Calculated properties

Q: What does HSE06-D3(BJ)//r²SCAN+rVV10 give for (tert-butylimido)tris(dimethylamido)tantalum adsorbed on a-Si3N4 with an areal density of 4.3 per nm² for NH2 and 4.3 per nm² for NH (in-plane cell area 1.16 nm²) (remark: not checked against measurements; crowded by its periodic images; one patch of a glass that a learned potential made; the slab has a lower form)?
A: The molecular E_ads, negative for exothermic adsorption is -1.29 eV.